DFT results

tetragonal CaNiRuGe₂ in I4̄m2, #119, (100) face, 8.0 Å slab | HSE06 hybrid DFT (remark: doubtful: it includes the strain energy of another functional's geometry) | surface energy γ: 1.5 J m⁻²
orthorhombic palladium diselenide in Pbca, #61, point defect Lu_Pd, substituted fraction x = 1/8 | DFT (PBEsol) | cell parameter a: 6.217 Å | length of lattice vector b: 6.216 Å | lattice parameter c: 6.216 Å | average of the 6 shortest interatomic distances from the doping site: 2.767 Å | relative change in mean atomic volume: 3.793 %
monoclinic Cd₆SSe₄Te in C2, #5, (100) face, 6.5 Å slab | r2SCAN meta-GGA | VBM depth below vacuum: 5.8 eV
CeTeCl, (001)-oriented film, thickness ~8 Å, Se replacing the outermost Te atoms | TASK | total magnetic moment per atom: 0.3 μ_B/atom
rhombohedral ordered Hg₀.₄Zn₀.₆Se₀.₈Te₀.₂ in R3m, #160, (010) face, 4.2 Å slab | HSE06 hybrid DFT | mean nearest-neighbor separation: 2.469 Å | geometric slab thickness excluding atomic radii: 2.722 Å | minimum nearest-neighbour distance: 2.383 Å
SrGeF6 in Fm-3m | PET-MAD-S 1.6 (machine-learned potential) | lowest zone-center optical phonon frequency (negative if imaginary): -34.09 1/cm
CrGeO4 in I41md, neutral Ge vacancy, 36-atom cell | r2SCAN meta-GGA | D(E) averaged from about 0.4 eV below to about 0.4 eV above E_F: 0.160 states/eV per atom | spin polarization near E_F: 94.98 % | net spin magnetisation per cell: 8 Bohr magnetons | maximum spin magnetic moment on a single atom: 1.953 Bohr magnetons
CaIn2SnBi2 in Pmc21 | HSE06 hybrid DFT | D(E) averaged from about 0.4 eV below to about 0.4 eV above E_F: 0.354 states/eV per atom
Au4In4Te7Se in Cm | DFT-LDA | effective mass of electrons: 0.24 m₀
orthorhombic ScInS₃ in Cmc2₁, #36, two-dimensional structure, 2-layer | rVV10 (remark: doubtful) | effective mass of electrons: 0.66 m₀
rhombohedral Ga₇Te₁₀ in R32, #155, point defect Mo_Te (site 2 of 5), substituted fraction x = 1/20 | r2SCAN meta-GGA | substitutional energy: 4.0 eV
orthorhombic Ca₂IrNi₄Sb₃ in C222, #21 | rev-vdW-DF2 | D(E) averaged from about 0.4 eV below to about 0.4 eV above E_F: 0.848 states/eV per atom